{"formula": "amorphous oxide of In and Ga in the atomic ratio 1:1", "case": "Ga atom (with a share of the trapped electrons; neighbours O at 1.89 and 2.03 Å; H at 1.70 Å; nearest metal In at 2.64 Å; 1.53 Å from the defect) at an O vacancy holding one H (charge -1; as H on metal; the missing O was bonded to 3 In and 1 Ga; nearest metals Ga at 1.5 Å, In at 2.4 Å, In at 2.4 Å, In at 2.5 Å and Ga at 3.6 Å)", "xc": "HSE06 ΔSCF on r2SCAN geometries", "remark": "not checked against measurements; a learned potential made the glass; it may ionize in a larger cell; metals trap two of the electrons, and in HSE06 such forms are almost never as stable as charge +1; without the cell's charged background, about 0.2 eV higher per unit of positive charge", "Ga 2p chemical shift in binding energy, referenced to the average of all Ga sites in the defect-free film [eV]": -0.18}